monoclinic NbVW2 in P2/m, #10, uniaxially strained by -1.2% along [010] / PBE / unit cell dimension a 2.769 Å / cell parameter along the b axis 4.413 Å / c-axis length 5.260 Å / ρ 13.40 g/cm³ / mean nearest-neighbour distance 2.708 Å / minimum first-shell distance around W 2.699 Å